polar orthorhombic (Pca21) Hf0.25Zr0.75O2 with Mg on 3.12% of the cation sites and compensating vacancies on 1.56% of the O sites, stress-free, one quasi-random Zr24Hf7MgO63 cell by r²SCAN+rVV10 -> average Bader charge of Mg 1.77 e, average Bader charge of Zr 2.69 e, average Bader charge of Hf 2.73 e, average Bader charge of O -1.36 e
layered hexagonal (held flat) AlN with Mg on 25% of the cation sites and Hf on 25% of the cation sites, with the dopants filling adjacent basal planes in turn, Al₂₄Mg₁₂Hf₁₂N₄₈ cell at its equilibrium lattice parameters by r²SCAN+rVV10 -> average Bader charge of Mg 1.71 e, average Bader charge of Hf 2.34 e, average Bader charge of Al 2.50 e, average Bader charge of N -2.26 e
antipolar orthorhombic (Pbca) Hf0.5Zr0.5O2 with Mg on 6.25% of the cation sites and compensating vacancies on 3.12% of the O sites, clamped to the polar phase's (111) plane at 0% biaxial strain, in its own lowest orientation, one quasi-random Hf15Zr15Mg2O62 cell by r²SCAN+rVV10 -> average Bader charge of Mg 1.77 e, average Bader charge of Hf 2.72 e, average Bader charge of Zr 2.68 e, average Bader charge of O -1.36 e